With r2SCAN, we obtain for the complex formed by substitutional Al and substitutional N (Al_Ge–N_Ge) in alpha-germanium (at the measured lattice, charge 0, C3v symmetry, atom: the defect's N, with 1 Al and 3 Ge as neighbours) a single-atom (Einstein) wavenumber (stiffest axis, with all other atoms held) of 463 cm-1, a single-atom (Einstein) wavenumber (middle axis, with all other atoms held) of 369 cm-1 and a single-atom (Einstein) wavenumber (softest axis, with all other atoms held) of 368 cm-1. Calculations on the complex formed by La at the Hf position and P at the Si position (La_Hf–P_Si) in hafnon (hafnium orthosilicate) (charge -2, C1 symmetry, atom: the defect's P, with 3 O and 1 Si as neighbours) with r2SCAN yield a single-atom (Einstein) wavenumber (stiffest axis, with all other atoms held) of 744 cm-1, a single-atom (Einstein) wavenumber (middle axis, with all other atoms held) of 614 cm-1 and a single-atom (Einstein) wavenumber (softest axis, with all other atoms held) of 580 cm-1. Calculations on the complex formed by F at the C position and Sc at the Si position (F_C–Sc_Si) in 4H-carborundum (4H polytype, charge 0, C1 but nearly Cs symmetry, atom: the defect's F, with 1 Si and 1 Sc as neighbours) with RPBE at r2SCAN's lattice yield a single-atom (Einstein) wavenumber (stiffest axis, with all other atoms held) of 653 cm-1. With RPBE at r2SCAN's lattice, we obtain for the complex formed by Al at the Sc position and F at the O position (Al_Sc–F_O) in cubic scandium(III) oxide (Ia-3, No. 206) (charge +1, C1 symmetry, atom: the defect's Al, with 5 O and 1 F as neighbours) a single-atom (Einstein) wavenumber (stiffest axis, with all other atoms held) of 407 cm-1. With r2SCAN, we obtain for the complex formed by Al at the Ga position and the Be interstitial (Al_Ga–Be_i) in wurtzite gallium(III) nitride (charge +2, Cs symmetry, atom: the defect's Al, with 4 N and 1 Be as neighbours) (remark: further local modes may be missing) a single-atom (Einstein) wavenumber (stiffest axis, with all other atoms held) of 538 cm-1, a single-atom (Einstein) wavenumber (middle axis, with all other atoms held) of 492 cm-1 and a single-atom (Einstein) wavenumber (softest axis, with all other atoms held) of 370 cm-1. With RPBE at r2SCAN's lattice, we obtain for the complex formed by substitutional N and substitutional O (N_C–O_C) in diamond (carbon) (charge -1, Cs symmetry, atom: the defect's N, with 3 C as neighbours) a single-atom (Einstein) wavenumber (stiffest axis, with all other atoms held) of 1017 cm-1. With r2SCAN, we obtain for Be on Ga's site in zinc-blende GaSb (F-43m) (charge -1, Td symmetry, atom: the defect's Be, with 4 Sb as neighbours) a single-atom (Einstein) wavenumber (stiffest axis, with all other atoms held) of 427 cm-1, a single-atom (Einstein) wavenumber (middle axis, with all other atoms held) of 426 cm-1 and a single-atom (Einstein) wavenumber (softest axis, with all other atoms held) of 426 cm-1. Calculations on Al on Zr's site next to N on O's site in monoclinic ZrO2 (P21/c) (charge +3, at a 3-fold site of O, C1 symmetry, atom: the defect's N, with 2 O, 1 Al and 1 Zr as neighbours) with r2SCAN yield a single-atom (Einstein) wavenumber (stiffest axis, with all other atoms held) of 997 cm-1, a single-atom (Einstein) wavenumber (middle axis, with all other atoms held) of 795 cm-1 and a single-atom (Einstein) wavenumber (softest axis, with all other atoms held) of 403 cm-1. Calculations on the complex formed by B at the Mg position and Sc at the Mg position (B_Mg–Sc_Mg) in MgO (magnesia) (Fm-3m, No. 225) (charge 0, C1 symmetry, atom: the defect's B, with 2 O and 2 Mg as neighbours) with r2SCAN yield a single-atom (Einstein) wavenumber (stiffest axis, with all other atoms held) of 746 cm-1, a single-atom (Einstein) wavenumber (middle axis, with all other atoms held) of 620 cm-1 and a single-atom (Einstein) wavenumber (softest axis, with all other atoms held) of 499 cm-1. Calculations on the complex formed by B at the Ga position and O at the As position (B_Ga–O_As) in zinc-blende gallium(III) arsenide (F-43m, No. 216) (charge -1, Cs symmetry, atom: the defect's B, with 1 O and 2 As as neighbours) with r2SCAN yield a single-atom (Einstein) wavenumber (stiffest axis, with all other atoms held) of 1050 cm-1, a single-atom (Einstein) wavenumber (middle axis, with all other atoms held) of 525 cm-1 and a single-atom (Einstein) wavenumber (softest axis, with all other atoms held) of 376 cm-1. With r2SCAN, we obtain for the complex formed by Sr at the La position and the H interstitial (Sr_La–H_i) in rhombohedral lanthanum aluminum oxide (R-3c, No. 167) (charge 0, C1 symmetry, atom: the defect's H, with 1 O, 1 Sr and 1 La as neighbours) a single-atom (Einstein) wavenumber (stiffest axis, with all other atoms held) of 3170 cm-1, a single-atom (Einstein) wavenumber (middle axis, with all other atoms held) of 1130 cm-1 and a single-atom (Einstein) wavenumber (softest axis, with all other atoms held) of 994 cm-1. With r2SCAN, we obtain for Cl on S's site next to O on S's site in 2H-MoS2 (P63/mmc) (2H polytype, at the measured lattice, charge 0, Cs symmetry, atom: the defect's O, with 3 Mo as neighbours) a single-atom (Einstein) wavenumber (stiffest axis, with all other atoms held) of 493 cm-1, a single-atom (Einstein) wavenumber (middle axis, with all other atoms held) of 477 cm-1 and a single-atom (Einstein) wavenumber (softest axis, with all other atoms held) of 475 cm-1. With r2SCAN, we obtain for the complex formed by Ga at the Al position and the N self-interstitial (Ga_Al–N_i) in wurtzite aluminium nitride (P63mc, No. 186) (charge +1, Cs symmetry, atom: the defect's N, with 1 N, 1 Al and 1 Ga as neighbours) a single-atom (Einstein) wavenumber (stiffest axis, with all other atoms held) of 1118 cm-1, a single-atom (Einstein) wavenumber (middle axis, with all other atoms held) of 608 cm-1 and a single-atom (Einstein) wavenumber (softest axis, with all other atoms held) of 258 cm-1. Calculations on As on Te's site next to Cl on Te's site in zinc-blende CdTe (F-43m) (charge 0, Cs symmetry, atom: the defect's Cl, with 3 Cd as neighbours) with r2SCAN (remark: the structure may be metastable in r2SCAN) yield a single-atom (Einstein) wavenumber (stiffest axis, with all other atoms held) of 128 cm-1, a single-atom (Einstein) wavenumber (middle axis, with all other atoms held) of 123 cm-1, a single-atom (Einstein) wavenumber (softest axis, with all other atoms held) of 89 cm-1 and a single-atom (Einstein) wavenumber (stiffest axis, with all other atoms held, 64-site cell, one k-point) of 127 cm-1. With r2SCAN, we obtain for Al on Zn's site next to Al on Zn's site in ZnTe (F-43m) (charge 0, Cs symmetry, atom: the other of the defect's two Al, with 1 Al and 3 Te as neighbours) a single-atom (Einstein) wavenumber (stiffest axis, with all other atoms held) of 320 cm-1, a single-atom (Einstein) wavenumber (middle axis, with all other atoms held) of 281 cm-1 and a single-atom (Einstein) wavenumber (softest axis, with all other atoms held) of 173 cm-1. With r2SCAN, we obtain for interstitial H in θ-Al2O3 (C2/m) (charge -1, Cs symmetry, atom: the defect's H, with 2 Al as neighbours) a single-atom (Einstein) wavenumber (stiffest axis, with all other atoms held) of 2042 cm-1, a single-atom (Einstein) wavenumber (middle axis, with all other atoms held) of 1787 cm-1 and a single-atom (Einstein) wavenumber (softest axis, with all other atoms held) of 1208 cm-1.